Calculated properties

| compound | case | theory | remark | transition-state energy relative to the separately adsorbed reactants [eV] |
|---|---|---|---|---|
| the reaction acac* + NH3* → Hacac* + NH2* on Mo(111) | Hacac: acetylacetone (enol), acac: acetylacetonate | r2SCAN+rVV10//rev-vdW-DF2 | the same calculation in rev-vdW-DF2 missed its lab check | 1.13 |
| the reaction RuCp2* + H* → Ru(Cp)* + CpH* on Ru(0001) precovered with 7.5 H per nm² | 1.59 nm² cell | r2SCAN+rVV10//rev-vdW-DF2 | the same calculation in rev-vdW-DF2 missed its lab check on clean surfaces' barriers; the path may rise further; only an estimate, as no saddle converged | 2.11 |